DFT results

Task: estimate the PBE+D3(BJ) result for rhombohedral Sn3S2Se4 [R3, rhombohedral] (P = 2 GPa) (remark: doubtful).
Answer: average high-frequency dielectric constant 13.03 and direction-averaged n(0) 3.610